Computed values

formula; case; theory; remark; average chemisorption or physisorption energy per adsorbate at 0.6 per nm², negative if bound [eV]; average chemisorption or physisorption energy per adsorbate at 1.1 per nm², negative if bound [eV]; average chemisorption or physisorption energy per adsorbate at 1.7 per nm², negative if bound [eV]; average chemisorption or physisorption energy per adsorbate at 2.2 per nm², negative if bound [eV]; average chemisorption or physisorption energy per adsorbate at 3.4 per nm², negative if bound [eV]
C6H8 (1,3-cyclohexadiene) adlayer on Rh(211); 1.78 nm² cell, chd: 1,3-cyclohexadiene; RPBE//rev-vdW-DF2; not checked against measurements; -1.51; -1.44; -1.35; -1.28; -0.04